DFT results

SiH2(NEt2)2 adsorbed on a free monolayer of WSe2, molecularly adsorbed at 0.66 per nm² by r2SCAN+rVV10 -> minimum non-bonding separation of adsorbate H from surface Se 3.01 Å